Simulation summary

HSE06 predicts that Cd on Si's site in amorphous HfSiO4 (remark: this method missed its lab check; a learned potential made the glass; only 2 of 6 sites gave a value) has a σ[ε_vert(-1→0) − E_VBM] over sites of 0.12 eV.
r2SCAN + SOC predicts that Co4Ge2ScSn4 in I-42m has a m_L(Sc) with spins along the c direction of 0.004 μ_B.
r2SCAN with HSE06 band edges gives interstitial Sr in Ba3O7Sr4 in Immm (in the growth regime where the defect forms most readily) (remark: further charges may be stable) a defect formation energy E^f for a mid-gap Fermi level of 1.83 eV.
r²SCAN gives BaIrO6Ru in P312 a zz component of the Ir electric-field-gradient tensor in its principal axis system of -23.2 ×10²¹ V/m², an asymmetry parameter η of the Ir EFG tensor of 0.00, a magnitude of the Ir quadrupole coupling constant of 459 MHz and a highest-frequency Ir NQR line of 229 MHz.